compound; symmetry; functional; enthalpy of mixing ΔH_mix with respect to pure P63/mmc yttrium and P63/mmc hafnium [meV per atom]
YHf; C2/m; PET-OMat-S (machine-learned potential); 139.4